First-principles data

1. La2MgRh3Si4 [P-4m2]: r2SCAN plasma frequency 3.79 eV, rms Fermi velocity 4.17 ×10⁵ m/s, resistivity times mean free path 15.1 ×10⁻¹⁶ Ω m², lowest plasma frequency 2.20 eV, highest plasma frequency 4.38 eV, resistivity times mean free path along best axis 11.8 ×10⁻¹⁶ Ω m²
2. C16H6F4N4 [P21/c]: r2SCAN+rVV10 energy above hull 458 meV/atom, cohesive energy 5.40 eV/atom, density 1.75 g/cm³